Ge<sub>2</sub>Pd<sub>7</sub>Sc, (100)-cut slab, thickness ≈ 8 Å, indices referred to the ordered cell, Ni substituted for the outermost Pd / PBEsol (remark: doubtful: the cells may differ in a second way, such as a distortion that only some of them made, so their differences needn't come from the stated change) / distance from a substituent to the closest unsubstituted atom of the slab: 2.353 Å
Ag<sub>5</sub>Al, (11-20)-cut slab, thickness ≈ 9 Å, indexed as {110} in the underlying cubic cell, Pd substituted for the outermost Ag / PBEsol (remark: doubtful: a label or description may not fit the structure that was computed) / distance from a substituent to the closest unsubstituted atom of the slab: 2.410 Å
In<sub>3</sub>Yb, (111)-cut slab, approximately 8 Å thick, with Sn on the outermost In sites / PBEsol / distance from a substituent to the closest unsubstituted atom of the slab: 3.224 Å
Zr2WVC4, (11-20) film, about 8 Å thick, with Ta for the outermost Zr / PBEsol (remark: doubtful: the cells may differ in a second way, such as a distortion that only some of them made, so their differences needn't come from the stated change) / distance from a substituent to the closest unsubstituted atom of the slab: 2.081 Å